Computed values

compound	space group	case	theory	remark	formation energy E_f [eV]
IrCoNiAl3	Amm2	neutral Co vacancy, 24-atom cell, from the pure elements	HSE06 hybrid DFT	doubtful: it includes the strain energy of another functional's geometry	1.4
Y8As4P3S	R-3m	neutral Y vacancy defect (next to 3 As, 2 P and 1 S), supercell size: 32 atoms, reference: pure elements	DFT (PBEsol)	-	5.8
Y2Fe2CSi2	C2/m	neutral Fe vacancy defect, supercell size: 28 atoms, reference: pure elements	DFT (PBEsol)	-	3.2
Mg2Sc2Cu	I4/mmm	neutral Mg vacancy defect, supercell size: 25 atoms, reference: pure elements	HSE06 hybrid DFT	doubtful: it includes the strain energy of another functional's geometry	1.4
Y3Pd2	R-3	neutral interstitial H atom, 30-atom cell, Y-rich growth conditions	DFT (PBEsol)	-	-0.9
FeCr2O4 (iron chromite)	Cmcm	neutral Cr antisite on the Fe site, supercell size: 42 atoms, reference: pure elements	r2SCAN meta-GGA	doubtful	-1.0
CrRh2Se4	P-1	neutral Rh vacancy defect, supercell size: 28 atoms, reference: pure elements	vdW-DF-C09	doubtful: it includes the strain energy of another functional's geometry	0.2
Co2Ni6SiGe3	Pm	neutral Si-on-Co antisite (next to 3 Ge, 8 Ni and 2 Si), 24-atom cell, from the pure elements	r2SCAN meta-GGA	-	1.1
CoAu3Al6	P3m1	neutral Co antisite on the Au site (next to 7 Al), supercell size: 40 atoms, reference: pure elements	MACE-MPA-0 (machine-learned potential)	-	-0.2
ZrSSe	Pmn2_1	neutral S vacancy defect (site 2 of 2), supercell size: 24 atoms, reference: pure elements	SOGGA	doubtful: it includes the strain energy of another functional's geometry	3.6
LaRuRhAs2	I-4m2	neutral La vacancy defect, supercell size: 25 atoms, reference: pure elements	r²SCAN-L	doubtful: it includes the strain energy of another functional's geometry	3.1
MoAl12	Im-3	neutral interstitial Al, 52-atom cell, Mo-rich growth conditions	PET-OMat-S (machine-learned potential)	-	2.0